r2SCAN+D4 gives the Ta₃SiTe₆ (010) surface (Pnma, #62) an E_surf of 0.1 J/m2. r2SCAN+rVV10 predicts that the Cs₄MgF₆ (011̄1) surface (R3̄c, #167) has an E_surf of 0.4 J/m2. DFT (r2SCAN) gives the Nd₂MnGaO₆ (113̄) surface (P2₁/c, #14) an E_surf of 1.1 J/m2. DFT (r2SCAN) predicts that the W₅Mo₃ (118) surface (P4/mmm, #123) has an E_surf of 3.5 J/m2.